Q: What does linear response in r²SCAN give for Rh4ZnSi2 (C2/m)?
A: The λep is 0.22.

Q: What does phonons at Γ and the response to a field (r²SCAN+rVV10) give for ZnAlSbTe (Pmn2₁) (temperature: 600, bands: hse06, carriers: holes, doping: 19)?
A: The total (electronic + ionic) dielectric constant passed to AMSET is 11.1 and the effective polar optical phonon energy is 29 meV.

Q: What does r²SCAN+D4 give for the monoclinic arsenic telluride (201) surface?
A: The surface energy γ is 0.19 J/m^2.

Q: What does QSGW give for HfAsH (P6̄m2)?
A: The calculated band-gap energy is 0.42 eV.